Simulation summary

a-SiO2 with an OH site density of 4.1 sites/nm², reaction Mo(CO)6 → Mo(CO)5* + CO at a full inhibitor layer of CF3COOH (bound by CF3COOH + OH* → C2O2F3* + H2O; 3.4 per nm²), less one molecule per cell,, simulation cell cross-section 1.45 nm² | ωB97M-V//r2SCAN+rVV10 (remark: not checked against measurements; one patch of a glass that a learned potential made; the slab has a lower form) | ΔE‡ relative to the separated reactants: 0.64 eV | Ea from the adsorbed state: 1.33 eV | ΔETS, inhibited minus uninhibited surface, each at its best site: 0.42 eV | reaction energy from the separated reactants to the adsorbed products: 0.19 eV | overall reaction energy, separated reactants to separated products: 0.40 eV
gaseous (tert-butyl)arsine (AsH2(tBu)), C atom (bonded to 3 C and As), isolated-molecule calculation | RPBE ΔSCF on r2SCAN+rVV10 geometries (remark: its lab check passed, but lacked some of these elements) | C 1s binding energy (referenced to the vacuum level, calibrated to one measured line): 290.56 eV | shift in C 1s core ionisation energy relative to carbon attached to 4 H in CH4 gas: -0.28 eV
amorphous InGaO_x (In/Ga = 1/5), O atom (bonded to 1 In and 2 Ga; 2.53 Å from the defect) at an O vacancy holding one H (charge -1; as H on metal; the missing O was bonded to 1 In and 3 Ga; nearest metals Ga at 1.5 Å, Ga at 2.1 Å, Ga at 2.1 Å, In at 2.3 Å and In at 3.5 Å) | DFT-r2SCAN (remark: not checked against measurements; a learned potential made the glass; metals trap two of the electrons, and in HSE06 such forms are almost never as stable as charge +1; without the cell's charged background, about 0.2 eV higher per unit of positive charge; with the core hole its sign may differ) | O 1s binding energy shift in the initial-state approximation, relative to the O mean in the pristine film: 0.22 eV | initial-state O 1s core-level binding energy shift relative to the same atom in the defect-free structure: -0.01 eV
a-In–Ga–Zn–O with cation ratio In:Ga:Zn = 1:2:1, In atom (with a share of the trapped electrons; neighbours O at 2.14, 2.20, 2.25, 2.26 and 2.27 Å; nearest metal Ga at 2.81 Å; 2.0 Å from the defect) at an O vacancy holding one H (charge -1; as H on metal; the missing O was bonded to 1 In, 2 Ga and 1 Zn; nearest metals Ga at 1.8 Å, In at 2.0 Å, In at 2.2 Å, Zn at 2.5 Å and In at 3.2 Å) | LAK on r2SCAN geometries (remark: such values missed their lab check, which had only other elements; a learned potential made the glass; the structure isn't a minimum in HSE06; metals trap two of the electrons, and in HSE06 such forms are almost never as stable as charge +1; the sign means little, as η is near 1) | C_Q(¹¹⁵In): 105 MHz | quadrupole asymmetry parameter η: 0.90
gas-phase reaction Al(NH2)2(NMe2) → Al(NH2)2 + NMe2 | a collision-limit estimate on r2SCAN-D4//PBE0-D3(BJ) (remark: not checked against measurements) | maximum possible log10 k∞ at 200 °C, k∞ in s⁻¹: -19.9 | maximum possible log10 k∞ at 300 °C, k∞ in s⁻¹: -13.1 | maximum possible log10 k∞ at 400 °C, k∞ in s⁻¹: -8.3
nitrogen substituting for oxygen in amorphous indium gallium zinc oxide (In:Ga:Zn = 4:1:1), on O site, pre-defect bond distances to Ga/In/In = 1.82/2.11/2.17 Å | DFT-HSE06 (remark: a learned potential made the glass; not checked against measurements, and a related check on crystals missed; the RPA puts such levels lower in energy; one site in one model) | (+/−) level's depth below the conduction band minimum: 0.57 eV
Ir(111), with a quarter layer of O in fcc hollows (2×2), B atom (in B2H4; bonded to 4 H and B) of reacted B2H6 (split into B2H4 (on Ir and O) and 2 × H (on Ir)), coverage 0.98 per nm² | r2SCAN+rVV10 (remark: other products may be lower) | smallest bond length d(B–H): 1.19 Å | longest B-H bond distance: 1.28 Å | B–B bond length: 1.78 Å | height z (z = 0 at the top heavy atom of the adsorbate-free surface): 2.4 Å
the reaction CH2NH* → CHNH* + H* on Al-terminated γ-TiAl(110) | rev-vdW-DF2 | d(C–H) at the transition state for the bond being cleaved: 1.45 Å | magnitude of the TS imaginary frequency with the slab atoms held fixed: 678 cm-1 | net charge on the adsorbate at the saddle point (Bader partitioning): -1.87 e | E_ZPE(TS) − E_ZPE(IS): -0.12 eV
AlHf (space group #63), hop of a host Al atom into an adjacent Al vacancy, hop length 4.18 Å, hop vector (1, 0.14, 0.5) in units of the lattice vectors a, b, c | r2SCAN + a wind-force scattering model (remark: this method missed its lab check; another atom leaves its site on the way; its sign is often wrong in transition metals) | electron-wind parameter K = ρZ_wind for I ∥ jump vector, counted negative when the wind drives the atom along the electron flow: -44 μΩ-cm | wind effective valence times resistivity, K, for current flow parallel to a (negative sign for a wind force along the electron flow): 15 μΩ-cm | K (= ρ·Z_wind, j ∥ c, negative along the electron flow): -138 μΩ-cm
elementary step NH3(ads) + O(ads) → NH2(ads) + OH(ads) on the Si-terminated (111) surface of NiSi2 | harmonic transition-state theory on RPBE//rev-vdW-DF2 (remark: no saddle, as the path falls straight to the products) | log10 kb (s⁻¹ per site, unit coverages) at 300 °C: 3.3
CF adsorbed on the Ru(0001)(2×2)-O surface with O in hcp hollows at 1/4 ML, intact molecule, surface coverage 0.99 nm^-2 | rev-vdW-DF2 (remark: at best metastable, as a reacted form is lower in r2SCAN+rVV10) | d_min(C_ads-Ru_surf): 2.01 Å
4H-CSi, vacancy on the C sublattice, C(k) site, total magnetization 1 μ_B (q = -1) and 0 μ_B (q = -2) | DFT-r2SCAN (remark: one charge is never the lowest (negative U); this level is far from its measurements; this method missed its lab check) | (−/2−) level relative to the valence band maximum: 2.35 eV | (−/2−) level's depth below the conduction band minimum: 0.26 eV
Pca2₁ Hf0.5Zr0.5O2 with 6.25% Gd on cation sites, compensated by vacancies on 1.56% of O sites, no applied stress, random alloy modelled by one Hf15Zr15Gd2O63 SQS, single-domain, axis convention: 1 the longest axis, 3 parallel to P on the fluorite-referenced branch | DFT (LDA) (remark: not checked against measurements) | C44: 85 GPa | C55: 84 GPa | C66: 120 GPa
cyclo[CH2CH2CH2CH2CH2CH]* + * → cyclo[CH2CH2CH2CH2CHCH]* + H* over Mo(321) | harmonic transition-state theory on optB88-vdW//rev-vdW-DF2 (remark: the same calculation in rev-vdW-DF2 missed its lab check on barriers) | log10 kf(200 °C) in s⁻¹: 12.1 | log10 kf(300 °C) in s⁻¹: 12.3 | log10 kf(400 °C) in s⁻¹: 12.4 | log10 kb (s⁻¹ per site, unit coverages) at 300 °C: 6.9
Rh(CH2CHCH2)2(CH2CCH2) on Si-terminated MnP-type RhSi(011), axes b < a < c | rev-vdW-DF2 | d_min(Rh–Si), adsorbate Rh to surface Si: 2.31 Å | shortest bond between an Rh atom of the adsorbate and an Rh atom of the surface: 2.76 Å | d_min(C–Si), adsorbate C to surface Si: 1.91 Å | d_min(C–Rh), adsorbate C to surface Rh: 2.39 Å | longest Rh-C bond length in the adsorbate: 2.38 Å | longest C–C bond in the adsorbed species: 1.51 Å
bare TiN(100) surface, O atom (bonded to H and C, and to Ti of the surface; donating an H bond to O) of intact adsorbed hexafluoroacetylacetone (enol), at a coverage of 0.86/nm² | r2SCAN ΔSCF on r2SCAN+rVV10 geometries (remark: not checked against measurements; at best metastable, as a reacted form is lower) | core-level O 1s binding-energy shift (relative to O bonded to H and C in gaseous Hhfac, after adding the adsorbate-free surface's work function): -4.24 eV | initial-state part of the O 1s shift (relative to O bonded to H and C in gaseous Hhfac, after adding the adsorbate-free surface's work function): -2.02 eV | final-state (screening) part of the O 1s shift (relative to O bonded to H and C in gaseous Hhfac, after adding the adsorbate-free surface's work function): -2.22 eV
oxidative addition Co(CO)2(NO)(g) + HI(g) → CoHI(CO)2(NO)(g) | PW6B95-D3(BJ)//ωB97X-D3(BJ) (remark: the same calculation in ωB97M-V missed its lab check on transition metals' reaction enthalpies; spin-contaminated; the path may end in a higher isomer of the product) | enthalpy change of the reaction at 298 K: -56.8 kJ/mol
GaInO4Zn (space group #10), interstitial N, ordered Ga/Zn rows, net charge +1, S = 1 spin state, roughly Cs-symmetric | DD-PBE0 on HSE06 geometries (remark: this charge is never the stable one) | summed spin population Σρ(Ga): 0.01 electrons | summed spin population Σρ(In): 0.07 electrons | summed spin population Σρ(N): 1.20 electrons | summed spin population Σρ(O): 0.73 electrons | summed spin population Σρ(Zn): 0.00 electrons
gaseous AuMe3(N2) | PBE0-D3(BJ) | shortest Au–C bond distance between the central atom and a ligand: 2.012 Å | longest Au–C coordination distance at the Au center: 2.108 Å | R(Au-N), central atom-ligand: 2.133 Å | IAO atomic charge at the Au center: 0.99 e | Bader charge of the central Au atom: 0.51 e
SiO2/Si(001) stack, O atom (bonded to 2 Si at 1.61 to 1.62 Å with an angle of 131°; 3.4 Å from the defect's centre; 1.4 Å into the amorphous SiO2 from the interface) at a Si dangling bond (backed by three Si, a model of the Pb1 centre) (charge 0; spin moment 1 μB; 0.7 Å into the Si from the interface) in a stack | r2SCAN ΔSCF on HSE06 geometries (remark: atoms' shifts narrowly missed their lab check; one small model of the interface; the mean of any spin-split line) | O 1s BE shift (reference: mean peak position inside the amorphous SiO2, defect absent): -0.75 eV
SnP (space group I4mm), (111) top surface, current along [1-10], single crystal with fully diffuse surfaces | r2SCAN + a Boltzmann size-effect model (remark: not checked against measurements; its bulk resistivity comes from a calculation that missed its lab check) | thin-film resistivity at 295 K and 5 nm thickness: 10.6 μΩ-cm | thin-film resistivity at 295 K and 10 nm thickness: 8.43 μΩ-cm | thin-film resistivity at 295 K and 20 nm thickness: 7.22 μΩ-cm
reactant adduct in the vapor-phase protolysis step CuCl + CH3OH → Cu(CH3O) + HCl, multiplicity = 1 | r2SCAN-D4//ωB97X-D3(BJ) (remark: not checked against measurements) | relative enthalpy at 298 K (vs. separated reactants): -133.9 kJ/mol
Co(0001) with adsorbed SiH2(CH3)2 | rev-vdW-DF2 (remark: this method missed its lab check; some starts fell apart, so it may be short-lived) | E_ads (negative if bound): -0.30 eV | E_form (ref. CH4(g), SiH4(g), H2(g)): 0.17 eV
silicon (100) surface in the 2×1 reconstruction with one chlorine atom bonded to each dimer atom, Al atom (in CH3AlCl; bonded to C and Cl, and to Cl of the surface) of reacted AlMe2Cl (split into CH3AlCl2 (with Cl from the slab, with no bond to the surface) and CH3 (on Si)), at a coverage of 0.85/nm² | HSE06 ΔSCF on r2SCAN+rVV10 geometries (remark: not checked against measurements; other products may be lower) | ΔBE(Al 2p3/2) vs. Al bonded to 2 C and Cl in AlMe2Cl(g): -0.12 eV